* fluorinated α-Al₂O₃(0001) with 5.1 terminal and 5.1 bridging F per nm², etch step *AlF2 + HCl(g) → *AlF2-Cl + H (on 1 O) (HCl splitting its H-Cl bond), supercell cross-section 1.37 nm²: HSE06-D3(BJ)//r²SCAN+rVV10 (remark: not checked against measurements) energy of adsorption before reaction (negative = favourable) -0.40 eV, ΔE_rxn from isolated reactants to product -0.34 eV
* α-cristobalite SiO₂(101) with a surface NH₂ density of 4.9 nm⁻², etch step (*O)3SiF + HF(g) → (*O)2SiF2 + *OH (HF breaking the Si-O back bond, with a neighbouring group of the surface as the proton's relay), supercell cross-section 1.63 nm²: HSE06-D3(BJ)//r²SCAN+rVV10 with a CCSD(T) cluster correction (remark: not checked against measurements; the surface is metastable, as it has a lower form) energy of adsorption before reaction (negative = favourable) -0.61 eV, ΔE_rxn from isolated reactants to product -0.24 eV
* otherwise unpassivated GaN(101̄0) surface, reaction SiH4(g) + NH2* → NH(SiH3)* + H2(g) (exchange with a surface group; the molecule's Si atom gives one of its own H atoms to the leaving group, and takes the surface's) at a surface Ga atom, next to an H-covered N atom, in-plane cell area 1.32 nm²: rev-vdW-DF2//r²SCAN+rVV10 (remark: not checked against measurements; the reference surface relaxed to a lower form; the surface rearranged as it relaxed) ΔE_ads before reaction (negative if bound) -0.38 eV
* silicon (100)-(2×1) with a single chlorine on each dimer atom, etch step (*Si)2SnCl2 + Cl(g) → (*Si)SnCl3 + *Si• (Cl• breaking the Sn-Si back bond, from the Sn side; once the site has reacted with 1 Cl2; Sn in place of the reacting Si atom), 1.18 nm^2 surface supercell: RPBE//r²SCAN+rVV10 (remark: not checked against measurements; includes the strain of a crowded layer; without the halogen atom's spin-orbit coupling) adsorption energy of the reactant in the initial state, negative when bound -0.22 eV, reaction energy referenced to the separated reactants -1.11 eV
* (100)-oriented germanium (2×1 surface, 1 OH + 1 H on each dimer, all OH on one side of the dimer row), etch step (*Ge)2(*GeH)Ge(OH) + HBr(g) → (*Ge)2GeBr(OH) + *GeH2 (HBr breaking the Ge-Ge dimer bond), at the Ge initially bonded to O at 1.80 Å and to Ge at 2.44, 2.45 and 2.51 Å, breaking its 2.51 Å bond, 1.28 nm² cell: RPBE//r²SCAN+rVV10 (remark: not checked against measurements; a proton is already shared or passed in the adsorbed state) energy of adsorption before reaction (negative = favourable) -0.25 eV
* pristine GaAs(110), etch step CH3F(g) → CH3 (on 1 As) + F (on 1 Ga) (CH3F breaking its C-F bond), supercell cross-section 1.35 nm²: rev-vdW-DF2//r²SCAN+rVV10 (remark: not checked against measurements) energy of adsorption before reaction (negative = favourable) -0.34 eV, ΔE_rxn from isolated reactants to product -1.36 eV
* clean (101̄0) face of AlN, reaction In(CH3)3(g) → In(CH3)2* + CH3* (dissociative adsorption; In(CH3)2 goes to the N atom and CH3 to the Al atom) at two top atoms that face each other across a trough (bare Al and bare N), periodic surface cell, 1.23 nm²: r²SCAN+rVV10 (remark: not checked against measurements) ΔE_ads before reaction (negative if bound) -2.35 eV, energy of reaction, from isolated reactants to product -2.55 eV
* F-covered Si₀.₅Ge₀.₅(100) surface (2×1, 1 F on each dimer atom), etch step (*Ge)(*Si)(*SiF)GeF + HF(g) → (*Si)(*SiF)GeF2 + *GeH (HF breaking the Ge-Ge back bond), initial d(Ge–F) = 1.75 Å, d(Ge–Si) = 2.40 and 2.47 Å, d(Ge–Ge) = 2.43 Å at the reacting Ge, cleaved bond 2.43 Å, cell area 1.22 nm²: HSE06-D3(BJ)//r²SCAN+rVV10 with a ωB97M-V cluster correction (remark: not checked against measurements; one random arrangement of the alloy) energy of adsorption before reaction (negative = favourable) -0.49 eV, ΔE_rxn from isolated reactants to product 0.31 eV
* β-Si3N4(0001) with 6.0 NH2 and 6.0 NH per nm², reaction N-Ta(NH2)(NMe2)3* + NH3 → N-Ta(NH2)2(NMe2)2* + HNMe2 (co-reactant's ligand exchange; following N-H* + Ta(NMe2)5 → N-Ta(NMe2)4* + HNMe2 and then N-Ta(NMe2)4* + NH3 → N-Ta(NH2)(NMe2)3* + HNMe2; the grafted Ta is bonded to one NH of the surface), 1.50 nm² cell: rev-vdW-DF2//r²SCAN+rVV10 (remark: not checked against measurements) pre-reaction adsorption energy (negative = energetically favorable) -0.38 eV, reaction energy after byproduct desorption, relative to the separated reactants 0.04 eV, ΔE_rxn (separated reactants → separated products, best site found) -0.07 eV, energy change on going from infinitely separated reactants to surface-bound products, before any desorb 0.07 eV, volatile by-product desorption energy -0.03 eV
* bare monoclinic HfO2(-111), reaction SiCl4 → SiCl3* + Cl* (dissociative adsorption), 1.31 nm² cell: RPBE//r²SCAN+rVV10 (remark: not checked against measurements) ΔE_ads before reaction (negative if bound) -0.02 eV, energy of reaction, from isolated reactants to product -0.91 eV, reaction energy relative to the separated reactants, product at the best site found -0.97 eV
* bare Cu(100), reaction NH3 → NH2* + H* (dissociative adsorption), 1.01 nm² cell: rev-vdW-DF2//r²SCAN+rVV10 (remark: not checked against measurements) ΔE_ads before reaction (negative if bound) -0.74 eV, energy of reaction, from isolated reactants to product -0.32 eV, reaction energy relative to the separated reactants, product at the best site found -0.37 eV
* hydroxylated In₂O₃ (bixbyite) (111), 3.4 bridging OH/nm^2, reaction O-H* + Sn(tBu)(NMe2)3 → O-Sn(tBu)(NMe2)2* + HNMe2 (first ligand exchange), periodic surface cell, 1.78 nm²: RPBE//r²SCAN+rVV10 (remark: not checked against measurements) ΔE_ads before reaction (negative if bound) 1.34 eV, net reaction energy including product desorption, from separated reactants to separated products 0.33 eV, reaction energy ΔE, separated reactants → separated products, at the most favorable site found -0.05 eV, reaction energy excluding product desorption (separated reactants to adsorbed products) 0.78 eV, energy of desorption of the gaseous product -0.45 eV